Calculated properties

Within detailed balance with unit sticking on r2SCAN+rVV10//rev-vdW-DF2, C2H2 adsorbed on Si-terminated IrSi(011) (axes b < a < c) (remark: the same calculation in rev-vdW-DF2 missed its lab check on binding energies) is found to have a log10 of the desorption rate constant in s⁻¹ at 200 °C of -9.4, a log10 of the desorption rate constant in s⁻¹ at 300 °C of -4.7 and a log10 of the desorption rate constant in s⁻¹ at 400 °C of -1.5.
Within detailed balance with unit sticking on rev-vdW-DF2, adsorbed SiCl2 on Mo(111) (remark: this method missed its lab check on binding energies; some starts fell apart, so it may be short-lived) is found to have a log10 of the desorption rate constant in s⁻¹ at 200 °C of -18.8, a log10 of the desorption rate constant in s⁻¹ at 300 °C of -12.6 and a log10 of the desorption rate constant in s⁻¹ at 400 °C of -8.3.
Within detailed balance with unit sticking on rev-vdW-DF2, RuCl2(CO)3 adsorbed on Ru/Si-terminated CsCl-type RuSi(110) (remark: this method missed its lab check on binding energies) is found to have a log10 of the desorption rate constant in s⁻¹ at 200 °C of -14.7, a log10 of the desorption rate constant in s⁻¹ at 300 °C of -8.9 and a log10 of the desorption rate constant in s⁻¹ at 400 °C of -4.9.
Within detailed balance with unit sticking on optB88-vdW//rev-vdW-DF2, CH2CCHCCH* on Al/Ni-terminated NiAl(110) (remark: the same calculation in rev-vdW-DF2 missed its lab check on binding energies) is found to have a log10 of the desorption rate constant in s⁻¹ at 200 °C of -9.3, a log10 of the desorption rate constant in s⁻¹ at 300 °C of -4.2 and a log10 of the desorption rate constant in s⁻¹ at 400 °C of -0.6.
SiH2Cl2* on Ni/Si-terminated NiSi(111) was studied in detailed balance with unit sticking on r2SCAN+rVV10//rev-vdW-DF2 (remark: the same calculation in rev-vdW-DF2 missed its lab check on binding energies), where its log10 of the desorption rate constant in s⁻¹ at 200 °C equals 11.8, its log10 of the desorption rate constant in s⁻¹ at 300 °C equals 12.3 and its log10 of the desorption rate constant in s⁻¹ at 400 °C equals 12.7.
Within detailed balance with unit sticking on RPBE//rev-vdW-DF2, atomic Br adsorbed on Mo/N-terminated β-Mo2N(001) (remark: the same calculation in rev-vdW-DF2 missed its lab check on binding energies) is found to have a log10 of the desorption rate constant in s⁻¹ at 200 °C of -20.9, a log10 of the desorption rate constant in s⁻¹ at 300 °C of -14.8 and a log10 of the desorption rate constant in s⁻¹ at 400 °C of -10.6.
Within detailed balance with unit sticking on RPBE//rev-vdW-DF2, the 1,3-c-C6H8 adsorbate on Ru(0001) (chd: 1,3-cyclohexadiene) (remark: the same calculation in rev-vdW-DF2 missed its lab check on binding energies) is found to have a log10 of the desorption rate constant in s⁻¹ at 200 °C of 10.3, a log10 of the desorption rate constant in s⁻¹ at 300 °C of 11.6 and a log10 of the desorption rate constant in s⁻¹ at 400 °C of 12.6.
MeCpH adsorbed on Rh(111) (MeCpH: 1-methylcyclopentadiene) was studied in detailed balance with unit sticking on RPBE//rev-vdW-DF2 (remark: the same calculation in rev-vdW-DF2 missed its lab check on binding energies), where its log10 of the desorption rate constant in s⁻¹ at 200 °C equals 11.9, its log10 of the desorption rate constant in s⁻¹ at 300 °C equals 13.1 and its log10 of the desorption rate constant in s⁻¹ at 400 °C equals 13.8.
SiH2F2 adsorbed on Si-terminated MnP-type RhSi(011) (axes b < a < c) was studied in detailed balance with unit sticking on optB88-vdW//rev-vdW-DF2 (remark: the same calculation in rev-vdW-DF2 missed its lab check on binding energies; some starts fell apart, so it may be short-lived), where its log10 of the desorption rate constant in s⁻¹ at 200 °C equals 11.1, its log10 of the desorption rate constant in s⁻¹ at 300 °C equals 11.9 and its log10 of the desorption rate constant in s⁻¹ at 400 °C equals 12.5.
Si(CH3)3(OC(CH3)(CHC(CH3)(O)))* on Ni(111) was studied in detailed balance with unit sticking on rev-vdW-DF2 (remark: this method missed its lab check on binding energies), where its log10 of the desorption rate constant in s⁻¹ at 200 °C equals 0.4, its log10 of the desorption rate constant in s⁻¹ at 300 °C equals 4.0 and its log10 of the desorption rate constant in s⁻¹ at 400 °C equals 6.4.
Within detailed balance with unit sticking on r2SCAN+rVV10//rev-vdW-DF2, Al(EtCp) adsorbed on Al/Co-terminated CoAl(110) (remark: the same calculation in rev-vdW-DF2 missed its lab check on binding energies; the slab's lower magnetic state isn't used) is found to have a log10 of the desorption rate constant in s⁻¹ at 200 °C of -20.7, a log10 of the desorption rate constant in s⁻¹ at 300 °C of -14.0 and a log10 of the desorption rate constant in s⁻¹ at 400 °C of -9.3.
the 1,3-c-C6H8 adsorbate on Ir(211) (chd: 1,3-cyclohexadiene) was studied in detailed balance with unit sticking on rev-vdW-DF2 (remark: this method missed its lab check on binding energies), where its log10 of the desorption rate constant in s⁻¹ at 200 °C equals -17.6, its log10 of the desorption rate constant in s⁻¹ at 300 °C equals -11.4 and its log10 of the desorption rate constant in s⁻¹ at 400 °C equals -7.0.
SiCl3CH2CHCH2 adsorbed on Ni-terminated δ-Ni2Si(100) (axes b < a < c) was studied in detailed balance with unit sticking on optB88-vdW//rev-vdW-DF2 (remark: the same calculation in rev-vdW-DF2 missed its lab check on binding energies), where its log10 of the desorption rate constant in s⁻¹ at 200 °C equals 0.9, its log10 of the desorption rate constant in s⁻¹ at 300 °C equals 4.0 and its log10 of the desorption rate constant in s⁻¹ at 400 °C equals 6.1.
Within detailed balance with unit sticking on RPBE//rev-vdW-DF2, C2H2* on Co/Si-terminated CoSi(100) (remark: the same calculation in rev-vdW-DF2 missed its lab check on binding energies) is found to have a log10 of the desorption rate constant in s⁻¹ at 200 °C of 3.7, a log10 of the desorption rate constant in s⁻¹ at 300 °C of 6.0 and a log10 of the desorption rate constant in s⁻¹ at 400 °C of 7.7.
SiBr4 on the Si-terminated (10-12) surface of TaSi2 was studied in detailed balance with unit sticking on optB88-vdW//rev-vdW-DF2 (remark: the same calculation in rev-vdW-DF2 missed its lab check on binding energies), where its log10 of the desorption rate constant in s⁻¹ at 200 °C equals 10.4, its log10 of the desorption rate constant in s⁻¹ at 300 °C equals 11.4 and its log10 of the desorption rate constant in s⁻¹ at 400 °C equals 12.1.
Within detailed balance with unit sticking on r2SCAN+rVV10//rev-vdW-DF2, TiCl3 on a C54 TiSi2(131) surface terminated by both Si and Ti atoms (indexed with a < b < c) (remark: the same calculation in rev-vdW-DF2 missed its lab check on binding energies) is found to have a log10 of the desorption rate constant in s⁻¹ at 200 °C of -29.0, a log10 of the desorption rate constant in s⁻¹ at 300 °C of -20.9 and a log10 of the desorption rate constant in s⁻¹ at 400 °C of -15.2.
Within detailed balance with unit sticking on optB88-vdW//rev-vdW-DF2, Hacac adsorbed on Si-terminated CoSi2(111) (Hacac: acetylacetone (enol)) (remark: the same calculation in rev-vdW-DF2 missed its lab check on binding energies) is found to have a log10 of the desorption rate constant in s⁻¹ at 200 °C of 10.4, a log10 of the desorption rate constant in s⁻¹ at 300 °C of 11.9 and a log10 of the desorption rate constant in s⁻¹ at 400 °C of 12.9.
adsorbed CH3NCH2 on Cu(111) was studied in detailed balance with unit sticking on r2SCAN+rVV10//rev-vdW-DF2 (remark: the same calculation in rev-vdW-DF2 missed its lab check on binding energies), where its log10 of the desorption rate constant in s⁻¹ at 200 °C equals 6.8, its log10 of the desorption rate constant in s⁻¹ at 300 °C equals 8.4 and its log10 of the desorption rate constant in s⁻¹ at 400 °C equals 9.5.
CH3F adsorbed on Si-terminated tetragonal MoSi2(112) was studied in detailed balance with unit sticking on rev-vdW-DF2 (remark: this method missed its lab check on binding energies), where its log10 of the desorption rate constant in s⁻¹ at 200 °C equals 12.2, its log10 of the desorption rate constant in s⁻¹ at 300 °C equals 12.4 and its log10 of the desorption rate constant in s⁻¹ at 400 °C equals 12.5.
CH3CH2CH2CH3* on Al/Sc-terminated Al3Sc(111) was studied in detailed balance with unit sticking on optB88-vdW//rev-vdW-DF2 (remark: the same calculation in rev-vdW-DF2 missed its lab check on binding energies), where its log10 of the desorption rate constant in s⁻¹ at 200 °C equals 10.8, its log10 of the desorption rate constant in s⁻¹ at 300 °C equals 11.6 and its log10 of the desorption rate constant in s⁻¹ at 400 °C equals 12.1.
Within detailed balance with unit sticking on rev-vdW-DF2, C2H6 adsorbed on Al-terminated RuAl(100) (remark: this method missed its lab check on binding energies) is found to have a log10 of the desorption rate constant in s⁻¹ at 200 °C of 11.9, a log10 of the desorption rate constant in s⁻¹ at 300 °C of 12.1 and a log10 of the desorption rate constant in s⁻¹ at 400 °C of 12.2.
Within detailed balance with unit sticking on RPBE//rev-vdW-DF2, CH2NH* on γ-TiAl(110) with Al termination (remark: the same calculation in rev-vdW-DF2 missed its lab check on binding energies) is found to have a log10 of the desorption rate constant in s⁻¹ at 200 °C of 10.7, a log10 of the desorption rate constant in s⁻¹ at 300 °C of 12.0 and a log10 of the desorption rate constant in s⁻¹ at 400 °C of 12.8.
CH3* on Al/Rh-terminated RhAl(110) was studied in detailed balance with unit sticking on rev-vdW-DF2 (remark: this method missed its lab check on binding energies), where its log10 of the desorption rate constant in s⁻¹ at 200 °C equals -3.2, its log10 of the desorption rate constant in s⁻¹ at 300 °C equals 0.2 and its log10 of the desorption rate constant in s⁻¹ at 400 °C equals 2.5.
AlClF2 on the Al-terminated (110) surface of Al3Ta was studied in detailed balance with unit sticking on rev-vdW-DF2 (remark: this method missed its lab check on binding energies), where its log10 of the desorption rate constant in s⁻¹ at 200 °C equals -8.0, its log10 of the desorption rate constant in s⁻¹ at 300 °C equals -3.6 and its log10 of the desorption rate constant in s⁻¹ at 400 °C equals -0.6.